First-principles data

Compound; Space group; Case; Method; Remark; E_surf [J m-2]
Fr2Ni3S4; Fmmm; (110) surface, 7.6 Å film; DFT (r2SCAN); -; 0.76
Cd2 Se1 Te1; Pmn2_1; (100) surface plane, thickness t = 8.9 Å; r2SCAN+rVV10; doubtful: it includes the strain energy of another functional's geometry; 0.39
Ru-Rh-Co-Al compound RuRh2Co2Al5; Cm; (010) surface plane, thickness t = 4.1 Å; hybrid DFT (HSE06); doubtful: it includes the strain energy of another functional's geometry; 2.07
zirconium molybdenum nitride (ZrMoN); P4/nmm; (100) surface plane, thickness t = 4.8 Å; DFT-LDA; doubtful: it includes the strain energy of another functional's geometry; 3.28
Al2 P1 Sb1; R3m; (11-20) surface plane, thickness t = 8.2 Å; hybrid DFT (HSE06); -; 0.61
Ti-Pd-In compound TiPdIn; P6_3/mmc; (10-10) surface plane, thickness t = 16.0 Å; r2SCAN+D3(BJ); -; 2.10
yttrium indium oxide (Y6In3O2); I4/mmm; (101) surface plane, thickness t = 13.7 Å; DFT (PBEsol); -; 1.05
Nb4Ru; C2/m; (001) surface, 8.5 Å film; DFT (PBEsol); -; 2.75
hafnium zirconium nitride (Hf5Zr2N2); C2/m; (010) surface plane, thickness t = 4.4 Å; r2SCAN+SOC; doubtful: it includes the strain energy of another functional's geometry; 1.64
manganese aluminum silicide (MnAlSi); I4mm; (110) surface plane, thickness t = 6.4 Å; DFT (r2SCAN); doubtful; 1.69
Pd-Ag compound Pd3Ag; P6_3/mmc; (0001) surface plane, thickness t = 9.1 Å; DFT (r2SCAN); -; 1.31
Ni-Zn-Al compound Ni4ZnAl3; P4/mmm; (110) surface plane, thickness t = 4.0 Å; SG4; doubtful: it includes the strain energy of another functional's geometry; 1.93
Ru-Co compound Ru2Co3; C2/m; (100) surface plane, thickness t = 3.6 Å; DFT-LDA; doubtful: it includes the strain energy of another functional's geometry; 3.47
W-Pt-Ni compound WPtNi; I4mm; (110) surface plane, thickness t = 7.7 Å; PET-OMat-S (machine-learned potential); -; 2.52
Ca-Pt-In compound Ca2Pt2In; C2/c; (100) surface plane, thickness t = 4.8 Å; DFT (r2SCAN); -; 1.01
ScTaO4; Pmn21; (100) surface, 7.8 Å film; SevenNet-0+D3(BJ) (machine-learned potential); -; 0.64